{"compound": "NbNiAs", "system": "(100) film, about 9 Å thick, with Ge for the outermost As", "method": "DFT (LDA)", "electron work function [eV]": 4.8}
{"compound": "(101) tetragonal CuAl2Se4 surface", "space_group": "I-42m", "system": "film 14.3 angstroms in thickness", "method": "r2SCAN+SOC", "electron work function [eV]": 6.0}
{"compound": "(110) tetragonal Hf5Fe4Ga surface", "space_group": "P4/mmm", "system": "film 8.8 angstroms in thickness", "method": "DFT (r2SCAN)", "remark": "doubtful", "electron work function [eV]": 4.4}
{"compound": "Sr2Pt2In", "space_group": "C2/c", "system": "(100) surface, 19.9 Å film", "method": "DFT (r2SCAN)", "electron work function [eV]": 2.8}
{"compound": "(10-10) hexagonal TaIrAl surface", "space_group": "P-62m", "system": "film 6.4 angstroms in thickness", "method": "DFT-PBEsol", "electron work function [eV]": 4.5}
{"compound": "(10-10) hexagonal FeIrGa surface", "space_group": "P-62m", "system": "film 4.1 angstroms in thickness", "method": "hybrid DFT (HSE06)", "electron work function [eV]": 4.6}
{"compound": "rhombohedral VSn2S6", "space_group": "R-3", "system": "2D sheet, 1 monolayer", "method": "HSE06+D3(BJ)", "remark": "doubtful", "electron work function [eV]": 6.3}
{"compound": "(100) tetragonal LaInO surface", "space_group": "P4/nmm", "system": "film 4.0 angstroms in thickness", "method": "hybrid DFT (HSE06)", "remark": "doubtful", "electron work function [eV]": 2.7}
{"compound": "(100) tetragonal YPdBi2 surface", "space_group": "P4/nmm", "system": "film 4.6 angstroms in thickness", "method": "BLYP", "electron work function [eV]": 3.8}
{"compound": "CoPt3Ni2", "space_group": "C2/m", "system": "(100) surface, 12.9 Å film", "method": "DFT-PBEsol", "electron work function [eV]": 5.4}
{"compound": "(100) orthorhombic Co2NiAgAl4 surface", "space_group": "Cmmm", "system": "film 9.1 angstroms in thickness", "method": "DFT-PBEsol", "electron work function [eV]": 4.1}
{"compound": "(100) monoclinic Ag2Zn8Ga surface", "space_group": "C2/m", "system": "film 13.4 angstroms in thickness", "method": "HSE12", "electron work function [eV]": 4.1}
{"compound": "MgHfZn", "system": "thin (100)-oriented layer, ~8 Å thick", "method": "HSE12s", "remark": "doubtful: this k-mesh is coarse for a metal", "electron work function [eV]": 3.5}
{"compound": "(10-10) delafossite silver aluminum oxide surface", "space_group": "R-3m", "system": "film 5.0 angstroms in thickness", "method": "AM05", "electron work function [eV]": 4.9}
{"compound": "(010) monoclinic NiCu2Sn4 surface", "space_group": "C2/m", "system": "film 10.3 angstroms in thickness", "method": "DFT-PBEsol", "electron work function [eV]": 4.5}
{"compound": "BaRu2As2", "system": "(101) film, about 8 Å thick (on the ordered crystal's own axes), with P for the outermost As", "method": "DFT (r2SCAN)", "electron work function [eV]": 4.0}
{"compound": "(100) tetragonal ZrRhAu surface", "space_group": "I4mm", "system": "film 8.5 angstroms in thickness", "method": "hybrid DFT (HSE06)", "electron work function [eV]": 3.8}
{"compound": "(11-20) rhombohedral La2PtPd surface", "space_group": "R-3m", "system": "film 6.3 angstroms in thickness", "method": "HISS", "electron work function [eV]": 3.0}
{"compound": "(11-20) trigonal InSn2Te3 surface", "space_group": "P-3m1", "system": "film 4.4 angstroms in thickness", "method": "DFT (LDA)", "electron work function [eV]": 4.4}
{"compound": "(110) tetragonal NbNi2Zn3 surface", "space_group": "P4/mmm", "system": "film 8.1 angstroms in thickness", "method": "DFT-PBEsol", "electron work function [eV]": 4.6}
{"compound": "(100) monoclinic Fe10Si surface", "space_group": "C2/m", "system": "film 9.9 angstroms in thickness", "method": "DFT (r2SCAN)", "electron work function [eV]": 3.9}
{"compound": "(10-10) hexagonal RhPdAs surface", "space_group": "P-62m", "system": "film 11.1 angstroms in thickness", "method": "mBEEF", "electron work function [eV]": 4.7}
{"compound": "Sc3Ir2Ga4", "system": "thin (001)-oriented layer, thickness t ≈ 14 Å (ordered-cell indices), Pb substitution at the outermost Ga sites", "method": "DFT-PBEsol", "electron work function [eV]": 3.9}
{"compound": "(111) cubic Ir6Al2B surface", "space_group": "Fm-3m", "system": "film 9.1 angstroms in thickness", "method": "DFT-PBEsol", "electron work function [eV]": 5.5}
{"compound": "(101) tetragonal TaRu3Si2 surface", "space_group": "P4/mmm", "system": "film 11.1 angstroms in thickness", "method": "optB88-vdW", "electron work function [eV]": 4.6}
{"compound": "monoclinic HfZrTiTe6", "space_group": "Cm", "system": "2D sheet, 1 monolayer", "method": "rev-vdW-DF2", "electron work function [eV]": 5.0}
{"compound": "(110) tetragonal TaPt surface", "space_group": "P4/nmm", "system": "film 14.2 angstroms in thickness", "method": "WC", "electron work function [eV]": 4.8}
{"compound": "(110) cubic MnFeAl2 surface", "space_group": "Fm-3m", "system": "film 4.1 angstroms in thickness", "method": "optPBE-vdW", "electron work function [eV]": 4.6}
{"compound": "HfAgCuIn", "system": "thin (110)-oriented layer, ~14 Å thick, outermost Ag replaced by Au", "method": "TM", "electron work function [eV]": 4.5}
{"compound": "In5Ge", "system": "thin (010)-oriented layer, ~8 Å thick, outermost In replaced by Ga", "method": "DFT (LDA)", "electron work function [eV]": 4.4}
{"compound": "(100) tetragonal TaCo4Al3 surface", "space_group": "I4/mmm", "system": "film 4.1 angstroms in thickness", "method": "PBEsol+SOC", "electron work function [eV]": 4.9}
{"compound": "(101) tetragonal La5Ga4Al surface", "space_group": "P4/mmm", "system": "film 10.9 angstroms in thickness", "method": "DFT (r2SCAN)", "electron work function [eV]": 3.2}